Calculated properties

crystal	space group	functional	resistivity at 300 K [μΩ cm]
hexagonal MgPt2	P-62m	DFT (PBEsol)	7.9
tetragonal YTi2Rh3	P4/mmm	DFT (PBEsol)	58.2
tetragonal CaZnSi3	I4mm	DFT (PBEsol)	18.1
trigonal Ni2AgSn2	P3m1	DFT (PBEsol)	10.3